First-principles data

Task: estimate the transition-state theory on optB88-vdW//r2SCAN+rVV10 result for the reaction [C2H3O2]* + AlMe2(OiPr) → Me* + [C2H3O2]AlMe(OiPr) (AlMe2(OiPr) = isopropoxodimethylaluminium) at a full inhibitor layer of acetic acid (bound by AcOH + OH* → C2H3O2* + H2O; 3.4 per nm²), less one molecule per cell, on a-SiO2 slab with 4.1 surface OH per nm² (1.45 nm² cell, gas at 10 Pa) (remark: not checked against measurements; a higher saddle may lie on the way; an unconfirmed saddle; one patch of a glass that a learned potential made; the slab has a lower form; with estimated vibrations).
Answer: log10 of the net rate per site in s⁻¹, ignoring competing reactions (150 °C) -5.5, log10 of the net rate per site in s⁻¹, ignoring competing reactions (250 °C) -4.1 and log10 of the net rate per site in s⁻¹, ignoring competing reactions (350 °C) -3.9

Task: estimate the transition-state theory on rev-vdW-DF2//r2SCAN+rVV10 result for the reaction [C2H3O2]* + Mo(NtBu)2(NMe2)2 → NMe2* + [C2H3O2]Mo(NtBu)2(NMe2) (Mo(NtBu)2(NMe2)2 = bis(tert-butylimido)bis(dimethylamido)molybdenum) at a full inhibitor layer of acetic acid (bound by AcOH + NH2* → C2H3O2* + NH3; 4.3 per nm²) on amorphous Si3N4 with surface densities of 4.3 NH2 and 4.3 NH per nm² (1.16 nm² cell, gas at 10 Pa) (remark: not checked against measurements; an unconfirmed saddle; crowded by its periodic images; its edge-sharing tetrahedra may be unusually reactive; one patch of a glass that a learned potential made; other bonds change too; the slab has a lower form; with estimated vibrations).
Answer: log10 of the net rate per site in s⁻¹, ignoring competing reactions (150 °C) -24.6, log10 of the net rate per site in s⁻¹, ignoring competing reactions (250 °C) -20.9 and log10 of the net rate per site in s⁻¹, ignoring competing reactions (350 °C) -18.4

Task: estimate the transition-state theory on optB88-vdW//r2SCAN+rVV10 result for the reaction C6H6N* + H2 → aniline + H* at a full inhibitor layer of aniline (bound by aniline + OH* → C6H6N* + H2O; 4.2 per nm²) on a-HfO2 slab with 6.7 surface OH per nm² (1.19 nm² cell, gas at 10 Pa) (remark: r2SCAN+rVV10 missed its lab check on layers' densities and losses; a lower path may exist; one patch of a glass that a learned potential made; the loss may only thin the layer).
Answer: log10 of the net rate per site in s⁻¹, ignoring competing reactions (150 °C) -12.5, log10 of the net rate per site in s⁻¹, ignoring competing reactions (250 °C) -8.7, log10 of the net rate per site in s⁻¹, ignoring competing reactions (350 °C) -6.5 and log10 of the net rate per site in s⁻¹, ignoring competing reactions (450 °C) -5.1

Task: estimate the transition-state theory on rev-vdW-DF2//r2SCAN+rVV10 result for the reaction Ta(NMe2)5 → Ta(NMe2)4* + NMe2* (Ta(NMe2)5 = pentakis(dimethylamido)tantalum) at a full inhibitor layer of acetylacetone (enol) (bound by Hacac → C5H7O2* + ½ H2; 2.5 per nm²), less one molecule per cell, on clean (0001) facet of Ru (1.57 nm² cell, gas at 10 Pa) (remark: not checked against measurements; a product has no bond to the surface, and might desorb; with estimated vibrations).
Answer: log10 of the net rate per site in s⁻¹, ignoring competing reactions (150 °C) -26.5, log10 of the net rate per site in s⁻¹, ignoring competing reactions (250 °C) -22.7 and log10 of the net rate per site in s⁻¹, ignoring competing reactions (350 °C) -20.5